{"formula": "a-In–Ga–Zn–O with cation ratio In:Ga:Zn = 5:1:6", "case": "O vacancy holding two H (charge +2)", "xc": "r²SCAN", "remark": "not checked against measurements; a learned potential made the glass; without the cell's charged background, about 0.2 eV higher per unit of positive charge; with the core hole its sign may differ; some sites include a lasting rearrangement of the glass", "ΔBE(O 1s) (initial state, with defect minus without for the same atoms, mean over non-OH O at r ≤ 4 Å from the defect, 4-site average) [eV]": 0.12, "defect-induced change in the average initial-state 1s binding energy of the same non-hydroxyl oxygen atoms within 4 Å of the defect (minimum across 4 sites) [eV]": 0.00, "ΔBE(O 1s) (initial state, with defect minus without for the same atoms, mean over non-OH O at r ≤ 4 Å from the defect, max over 4 sites) [eV]": 0.21}
{"formula": "N on O's site in amorphous Ga-Zn oxide (Ga:Zn = 1:5)", "case": "at an O site originally bonded to Zn at 1.93 Å, Zn at 1.95 Å, Zn at 1.95 Å, Zn at 2.02 Å", "xc": "HSE06 (relaxed in HSE06)", "remark": "a learned potential made the glass; not checked against measurements, and a related check on crystals missed; one site in one model", "reaction energy E_r for occupying the vacant O site from ½N₂ (charge state going from 0 to -1, electron chemical potential at the CBM, negative if downhill) [eV]": -0.12, "reaction energy E_r for occupying the vacant O site from ½N₂ (charge state going from +2 to -1, electron chemical potential at the CBM, negative if downhill) [eV]": -2.25}
{"formula": "Si₀.₅Ge₀.₅(100)(2×1) with one H per dimer atom", "case": "etch step (*Si)SiF3 + HF(g) → *SiH + SiF4(g) (HF breaking the last Si-Si back bond; once the site has reacted with 2 HF), starting site geometry: one Si bound to F (1.58 Å), F (1.59 Å), F (1.59 Å) and Si (2.33 Å), cell area: 1.22 nm²", "xc": "transition-state theory on HSE06-D3(BJ)//r2SCAN+rVV10", "remark": "r2SCAN+rVV10 missed its lab check on barriers; one random arrangement of the alloy", "log10 of the rate per vacant site in s⁻¹ for barrier crossing from the gas phase, 1 Torr and 25 °C": -20.2, "log10 of the rate per vacant site in s⁻¹ for barrier crossing from the gas phase, 1 Torr and 250 °C": -10.5, "log10 of the rate per vacant site in s⁻¹ for barrier crossing from the gas phase, 1 Torr and 600 °C": -5.2, "log10(k/s⁻¹) from the adsorbed state at 25 °C": -14.4, "log10(k/s⁻¹) from the adsorbed state at 250 °C": -3.2}
{"formula": "dipalladium silicide", "sg": "P6̄2m", "case": "H bound to the Si vacancy, energetically preferred site on the Si sublattice", "xc": "PBEsol on rescaled r2SCAN geometries", "remark": "not checked against measurements", "common logarithm of the vacancy content per matrix atom that puts half of the H in H–vacancy complexes at 100 °C": -10.6, "common logarithm of the vacancy content per matrix atom that puts half of the H in H–vacancy complexes at 400 °C": -6.0, "common logarithm of the vacancy content per matrix atom that puts half of the H in H–vacancy complexes at 800 °C": -3.9}
{"formula": "the reaction SiH3SiH2* → SiH3* + SiH2* on Mo(111)", "xc": "rev-vdW-DF2", "remark": "not checked against measurements", "energy change of the surface reaction, each species adsorbed on its own [eV]": -1.94}
{"formula": "H_i defect in amorphous In-Ga-Zn oxide, cation ratio In:Ga:Zn = 1:3:2", "case": "average over sites", "xc": "HISS + transition-state theory with r2SCAN prefactors", "remark": "a learned potential made the glass; not checked against measurements; in r2SCAN it would probably ionise first at some sites", "log10 rate constant (s⁻¹) at 100 °C for M–H → M′–H transfer over the lowest barrier, q = -1": 1.5, "log10 rate constant (s⁻¹) at 250 °C for M–H → M′–H transfer over the lowest barrier, q = -1": 4.7, "log10 rate constant (s⁻¹) at 400 °C for M–H → M′–H transfer over the lowest barrier, q = -1": 6.3}
{"formula": "a single Rh adatom at a B step (with a triangular microfacet), with Al in every second site of its edge, of Rh(111)", "xc": "transition-state theory on RPBE with PBEsol's prefactor", "remark": "the same calculation in r2SCAN+rVV10 missed its lab check on barriers; the adatom is metastable, as it's lower once it enters or rearranges the surface; the added element's arrangement is assumed", "per-path rate constant for adatom hopping on the terrace at 25 °C [s⁻¹]": 4.5e+09, "per-path rate constant for adatom hopping on the terrace at 100 °C [s⁻¹]": 1.6e+10, "per-path rate constant for adatom hopping on the terrace at 250 °C [s⁻¹]": 6.4e+10}
{"formula": "Y_Hf + V_O complex at the (010)-plane 180° domain wall in Pca2₁ orthorhombic HfO₂", "case": "wall without tetragonal-mode reversal or polar-layer shift, moving with O kept inside its metal tetrahedron, one q = +1 complex per 53 Å² of wall, located at (0, 0, 0) and (-0.25, -0.25, -0.25) in the non-polar parent cell, 3-fold O site", "xc": "PBEsol on r2SCAN+rVV10 geometries", "remark": "not checked against measurements", "energy barrier for moving the defect-free domain wall over the same wall area [eV]": 0.234}
{"formula": "ZrO₂:Ti (Pca2₁, Ti on 6.25% of cation sites)", "case": "(111)-oriented film, ε = +1% (biaxial), one Zr₃₀Ti₂O₆₄ special quasirandom structure, monodomain, x1 along the long cell axis, x3 along P referenced to fluorite", "xc": "LDA", "remark": "not checked against measurements", "d33,f (clamped film, out-of-plane) [pm/V]": -0.81}
{"formula": "the gas-phase dissociative ionization e⁻ + Ti(OMe)3(SMe) → Ti(OMe)2(SMe)⁺ + OCH3 + 2 e⁻", "xc": "ωB97M-V//ωB97X-D3(BJ)", "remark": "not checked against measurements", "reaction threshold energy from thermochemistry at 0 K [eV]": 10.79}
{"formula": "B at the Ir(111)/TiN(111) coincidence interface with N-terminated TiN", "case": "most compressed Ir site, solute density 1/1.02 nm⁻², coincidence cell 16:13, twist 13.9°, ε(TiN) = 0.8%, 0.8%", "xc": "r²SCAN", "remark": "not checked against measurements; an idealized interface, with no sites tried inside the TiN; the solute relaxes over 1 Å off that site", "solute trapping energy relative to an interstitial site in bulk Ir, negative if trapped [eV]": -0.72}
{"formula": "(001) rs-MgO/rs-BeO SL", "case": "2 and 1 cation planes in turn, stress-free, space group Cc", "xc": "DD-PBE0 on r2SCAN+rVV10 geometries", "remark": "not checked against measurements; the rock-salt cell is probably only metastable; functionals give different forms of the rock-salt cell; functionals give different space groups", "calculated band gap [eV]": 7.80}
{"formula": "an O vacancy in a stack of amorphous Al2O3 between TaN(001) electrodes with 4.8 more O per nm²", "case": "7.8 Å from the electrode's outer plane at interface 2, in the amorphous Al2O3, at a site bonded to 3 Al, 8.0×10¹³ per cm²", "xc": "LAK", "remark": "one site in one model", "defect charge state q at the Fermi level of the electrode [e]": 0.00, "number of electrons transferred from the defect to the electrode (Bader)": -0.01}
{"formula": "gaseous TiCl3(NEt2)", "case": "name: trichloro(diethylamido)titanium", "xc": "ωB97X-D3(BJ)", "min. Ti-Cl distance (centre to ligand) [Å]": 2.186, "center-to-ligand d_max(Ti–Cl) [Å]": 2.207, "titanium–nitrogen distance [Å]": 1.807, "smallest angle between two Ti–Cl bonds at the same Ti atom [deg]": 111, "maximum Cl-Ti-Cl angle [deg]": 112, "smallest angle between Ti–Cl and Ti–N bonds at the same Ti atom [deg]": 107}
{"formula": "clean 2×1-reconstructed Si(001) surface", "case": "band of the symmetric Si-H stretch of SiH2 bonded to two Ge (one mode per cell) at the reacting site after the step SiH2(g) → SiH2* (at neighbouring atoms of two dimers in one row (bare Ge and bare Ge)), cell area 2.4 nm²", "xc": "r2SCAN+rVV10", "remark": "not checked against measurements; this method's intensities are noisy on Si and Ge, and weak ones by twofold or more; the product may have lower forms", "IR intensity per cell with the field normal to the surface [km/mol]": 33}
{"formula": "amorphous InGaZnO₄ with a low mass density of 4.75 g cm⁻³", "case": "Ga atom (bonded to 4 O; 3.23 Å from the defect) at an O vacancy holding two H (charge 0; as two H on metals; the missing O was bonded to 2 In, 1 Ga and 1 Zn; nearest metals In at 2.0 Å, Ga at 2.3 Å, In at 2.5 Å, Zn at 2.5 Å and Zn at 3.4 Å)", "xc": "r²SCAN", "remark": "such values missed their lab check; a learned potential made the glass", "C_Q (e²qQ/h) of ⁷¹Ga [MHz]": 21.2, "electric field gradient asymmetry parameter": 0.66}